Calculated properties

When thermal ALD, NiCp2/N$_2$H$_4$, Ni on Ni(111) (doses: 10 Pa for 2 s then 100 Pa for 10 s, with 5 s purges) is calculated with a mean-field microkinetic model on r²SCAN+rVV10//rev-vdW-DF2 (worse than guessing on published processes) (remark: this model missed its lab check; the model has no sink for the precursor's carbon, so any that stays limits growth; saturation is unsure, as dense layers rebuild the surface; self-limited growth, with solid C favoured), the net Ni growth per cycle (300 °C) is 0.26 atoms/nm².